Calculated properties

| Formula | System | Theory | Remark | Quadrupole coupling C_Q of ¹⁷O [MHz] |
|---|---|---|---|---|
| amorphous Ga-Zn oxide (Ga:Zn = 5:1) | O atom (bonded to 3 Ga; 3.14 Å from the defect) at an O vacancy (charge +2; the missing O was bonded to 3 Ga; nearest metals Ga at 1.8 Å, Ga at 1.9 Å, Ga at 2.6 Å, Ga at 3.2 Å and Ga at 3.3 Å) | HSE06 on r2SCAN geometries | such values missed their lab check; a learned potential made the glass; includes a lasting rearrangement of the glass | 6.00 |